Crystal	Symmetry	Case	Method	Formation energy E_f [eV]
tetragonal HfSi4C5	I-4	neutral carbon self-interstitial (C(i)), 40-atom cell, from the pure elements	r2SCAN	4.52